Computed values

Sr$_2$AuO$_2$Cl (R$\bar{3}$m, rhombohedral)
functional: MACE-MPA-0 (machine-learned potential)
lowest zone-centre optic mode frequency (negative when imaginary): 43.76 1/cm

Pd-Pt-Ag compound PdPt$_5$Ag$_2$ (Immm, orthorhombic), under uniaxial strain of -1.6% in the [001] direction
functional: EAM (force field)
lowest zone-centre optic mode frequency (negative when imaginary): 67.02 1/cm

GaAl2P3 (Imm2)
functional: GGA-PBEsol
lowest zone-centre optic mode frequency (negative when imaginary): 111.7 1/cm
mean κ$_{lat}$ (T = 300 K): 38.86 W/m·K
orientation-averaged phonon thermal conductivity at 300 K for isotopically pure material: 39.71 W/m·K

Mg$_2$Zn$_3$Se$_5$ (magnesium zinc selenide) (I$\bar{4}$m2, tetragonal)
functional: WC
lowest zone-centre optic mode frequency (negative when imaginary): 37.57 1/cm